Computed values

At the r²SCAN level, cubic Ta3Te (space group Pm-3n) shows a Poisson's ratio (Voigt–Reuss–Hill average) of 0.293, a polycrystalline longitudinal sound velocity of 4.549 km/s, an isotropic aggregate V_S of 2.460 km/s and a Debye characteristic temperature from elastic data of 309.7 K.

According to PBEsol, monoclinic MgZn4SeS2Te2 (space group Cm) has a frequency of the highest optical mode at Γ in the computed cell of 336.5 1/cm and an energy relative to the composition-weighted average of MgZn4Se3Te2 and MgZn4S3Te2 in their Cm forms of -5.949 meV atom⁻¹.

At the HISS+SOC level, cubic In3Li (space group Pm-3m) (remark: doubtful: differences from other cells or methods may come from unequal k-meshes, smearings or other settings) shows an electronic density of states near the Fermi level (within about 0.2 eV) of 0.385 states/eV per atom and a ⟨v_F⟩ of 11.61 10⁵ m/s.

At the r²SCAN level, monoclinic Ca2LaTaO6 (space group C2/m) shows an electron band mass of 0.81 m₀.

At the LDA level, tetragonal Rb2NaIrCl6 (space group I4/m) shows a V/N of 23.9 Å3/atom.

At the PET-MAD-S 1.6 (machine-learned potential) level, rhombohedral BaPdHgIn (space group R3m) shows a Hill-averaged shear modulus G_H of 14.96 GPa, an E_Hill of 40.64 GPa, an elastic constant C11 of 81.99 GPa, an elastic constant C12 of 57.56 GPa, an elastic constant C13 of 29.86 GPa and an elastic constant C33 of 55.04 GPa.

According to HSE06, orthorhombic KNa2P (space group Pmmn) ((001) biaxial strain, ε = +1.5%) has a theoretical minimum vertical band gap of 0.875 eV, a strain-induced change in total energy of 1.302 meV atom⁻¹ and an average of the two in-plane principal stresses (tension taken as positive) of 0.492 GPa.

According to r2SCAN+rVV10, orthorhombic Hg2Zn3S4Se (space group Imm2) has an electron band mass of 0.11 m₀.